O at the Σ17 (530)/[001] STGB of body-centered cubic Mo, 1 solute atom per 0.87 nm²; DFT (r2SCAN) (remark: not checked against measurements); segregation energy of the interstitial solute to the free surface, referenced to an interstitial site in bulk Mo, most favourable site on either fracture surface (negative favours segregation) -4.63 eV